First-principles data

Q: What does r²SCAN give for Rh_Pd in In1 Pd3 (Pm-3m, no. 221) (1 in 24)?
A: The unit-cell parameter a is 3.996 Å, the average distance from the dopant site to its 12 nearest neighbors is 2.816 Å and the relative change in volume per atom is -0.233 %.

Q: What does r²SCAN give for B substituting for Se (3-fold site) in LaRh6Se8 (R-3) (1 in 16)?
A: The unit-cell parameter a is 9.391 Å, the lattice parameter c is 11.69 Å, the average distance from the dopant site to its 3 nearest neighbors is 1.955 Å and the relative change in volume per atom is -0.918 %.